DFT results

| crystal | case | functional | remark | Zn 2p3/2 binding energy shift relative to the substrate peak [eV] | initial-state contribution to the Zn 2p3/2 core-level shift relative to the substrate peak [eV] | final-state (screening) contribution to the Zn 2p3/2 binding energy shift from the substrate line [eV] |
|---|---|---|---|---|---|---|
| fluorinated w-ZnO(101̄0), 11.9 F nm⁻² | surface Zn atom (bonded to 3 F and O, and to F of the adsorbate; 1.2 Å below the adsorbate-free surface's top heavy atom) beside reacted NF3 (split into NO (with O from the slab, with no bond to the surface) and 3 × F (on Zn)), θ = 0.75 nm⁻² | r2SCAN ΔSCF on r2SCAN+rVV10 geometries | its lab check passed, but had no case like this; the surface is metastable, as it has a lower form; other products may be lower | 0.65 | -0.27 | 0.92 |